CoBO₃ (#167) was studied in r2SCAN+U, where its mean Bader charge (Co) equals 1.61 e, its mean Bader charge (B) equals 2.43 e and its mean Bader charge (O) equals -1.34 e. Within r2SCAN+U, Sr₂PbNiO₅ (#36) is found to have a nearest neighbours (Ni–O) of 1.90 Å, a nearest neighbours (Pb–O) of 2.15 Å and a nearest neighbours (Sr–O) of 2.46 Å. RbBiMnTe₃ (#11) was studied in r2SCAN+rVV10, where its nearest neighbours (Mn–Te) equals 2.72 Å, its nearest neighbours (Bi–Te) equals 2.98 Å and its nearest neighbours (Rb–Te) equals 3.67 Å. Within r²SCAN, Ca₃PdAu₃ (#12) is found to have a field gradient Vzz (Pd) of -5.25 ×10²¹ V/m², a field gradient's asymmetry (Pd) of 0.96, a quadrupole coupling size (Pd) of 83.8 MHz and a highest NQR line (Pd) of 22.3 MHz. FrAuH3 (I4/mmm) was studied in r²SCAN, where its mean Bader basin volume (Fr) equals 41.6 Å³, its mean Bader basin volume (Au) equals 30.3 Å³ and its mean Bader basin volume (H) equals 9.2 Å³. V₈Cr₂Mn (#12) was studied in r²SCAN, where its formation energy equals -0.03 eV/atom. KPb₂NpBr₈ (#10) was studied in r2SCAN+rVV10 shifted to the HSE06 gap, where its onset of direct absorption at 1 per μm equals 3.27 eV, its calculated onset above band gap equals 0.16 eV, its onset of direct absorption at 10 per μm equals 4.27 eV, its direct absorption at 589 nm equals 0.00 per μm and its efficiency of an ideal solar cell 0.5 μm thick by direct absorption equals 2.2 %. CaY₃Au₄ (#166) was studied in r²SCAN, where its interband ε2 (0.5 eV) equals 86, its interband ε2 (0.75 eV) equals 41, its interband ε2 (1 eV) equals 17, its interband ε2 (1.25 eV) equals 9.1, its interband ε2 (1.5 eV) equals 5.9 and its interband ε2 (2 eV) equals 4.5. NbCoZn₂ (#216) was studied in r²SCAN, where its plasma frequency equals 0.69 eV, its rms Fermi velocity equals 1.79 ×10⁵ m/s and its resistivity times mean free path equals 205 ×10⁻¹⁶ Ω m². Na2UHf2Te6 (C2/m) was studied in r2SCAN+rVV10, where its states at the Fermi level equals 0.35 per eV per atom. Within r²SCAN, Na₃BrCl₂ (#164) is found to have a field gradient Vzz (Br) of 3.16 ×10²¹ V/m², a field gradient's asymmetry (Br) of 0.00, a quadrupole coupling size (Br) of 23.6 MHz, a highest NQR line (Br) of 11.8 MHz, a field gradient Vzz (Cl) of -0.68 ×10²¹ V/m² and a field gradient's asymmetry (Cl) of 0.00. YRhP (#109) was studied in r²SCAN, where its wavelength (dip in reflectance) equals 610 nm and its reflectance (dip in reflectance) equals 50 %. Within r²SCAN, CrFe4Pd15 (P4/mmm) is found to have a magnetic moment of 0.72 μB/atom. Within r²SCAN, Sr2GaAl (P21/m) is found to have an elastic constant (C44) of 23.7 GPa, an elastic constant (C55) of 15.1 GPa, an elastic constant (C66) of 15.3 GPa, an elastic constant (C15) of 8.5 GPa, an elastic constant (C25) of -1.9 GPa and an elastic constant (C35) of -4.2 GPa. Within r2SCAN shifted to the HSE06 gap, KBa2NpO5 (Immm) is found to have a refractive index at 589 nm (along a) of 1.88, a refractive index at 589 nm (along b) of 1.88 and a refractive index at 589 nm (along c) of 1.96. Pd3Cu2Zn (P-3m1) was studied in r²SCAN, where its volume equals 13.4 Å³/atom.